{"compound": "substitutional I impurity at a lattice site 0.3 Å beneath the (10-11) surface of Ru", "system": "I moves off-site on relaxation", "method": "rev-vdW-DF2", "height of I above the clean surface's top atoms [Å]": 1.27, "displacement of I from the lattice site [Å]": 1.57, "distance from I to the nearest Ru [Å]": 2.83, "Bader charge of I [e]": -0.17, "largest displacement of a host atom [Å]": 0.06}